DFT results

| Formula | Symmetry | System | Functional | Remark | Result |
|---|---|---|---|---|---|
| Sr2ZnI6 | C2/m | - | LDA | doubtful: it includes the strain energy of another functional's geometry | formation energy from the elements -1.62 eV per atom |
| WTa3 intermetallic | Cmmm | - | GGA-PBEsol | - | intrinsic resistivity at 300 K 12.1 μΩ-cm |
| SrAu2Cd intermetallic | R-3m | - | GGA-PBEsol | - | elastic constant C13 29.79 GPa; elastic constant C33 54.97 GPa; elastic constant C44 20.98 GPa; direction-averaged ωp 5.936 eV; ab-plane unscreened plasma frequency 6.749 eV; ⟨ρλ⟩ (orientational average) 13.77 10⁻¹⁶ Ω m² |
| Co2Cu2Al intermetallic | I4/mmm | - | PET-OMat-S (machine-learned potential) | without LO-TO splitting | maximum zone-center phonon frequency (no LO-TO splitting) 319 cm^-1 |
| PtCuAl intermetallic | P-3m1 | - | GGA-PBEsol | - | direction-averaged ωp 7.527 eV; ab-plane unscreened plasma frequency 7.654 eV; c-axis unscreened plasma energy 7.267 eV; ⟨ρλ⟩ (orientational average) 8.530 10⁻¹⁶ Ω m²; basal-plane ρλ 8.188 10⁻¹⁶ Ω m²; product of resistivity and electron mean free path along the c direction 9.307 10⁻¹⁶ Ω m² |
| RhPdZnIn intermetallic | Cmm2 | - | LDA | - | calculated energy gap 0.00 eV |
| Sc2NiAl intermetallic | P4/mmm | constrained to the Sc2NiIn lattice | HSE | - | calculated energy gap 0.00 eV |
| Cu2ZnSnSeSTe2 | Cm | - | LDA | - | near-Fermi-level density of states (DOS, window half-width ≈ 0.2 eV) 0.123 states/eV per atom |
| gold tin antimonide AuSn2Sb | R3m | - | rev-vdW-DF2 | - | calculated energy gap 0.00 eV |
| Ta2Nb2AsN3 | Pmm2 | under biaxial strain of -1.6% in the (001) plane | rSCAN | doubtful: the gap is so narrow that the bands may be crossed or inverted | calculated minimum direct band gap 0.384 eV |
| rubidium gallium fluoride RbGaF4 | P4/mmm | - | PET-MAD-S 1.6 (machine-learned potential) | - | elastic constant C44 8.75 GPa; Poisson's ratio from the Hill-averaged bulk and shear moduli 0.325 |
| Ti6SnPb | Amm2 | - | GGA-PBEsol | - | cell volume per atom 17.6 Å³ per atom |